DFT results

dielectric-dependent PBE0 gives amorphous Ga₀.₈Zn₀.₂O₁.₄/GaN (remark: a learned potential made the glass) a calculated insulator band gap of 4.640 eV.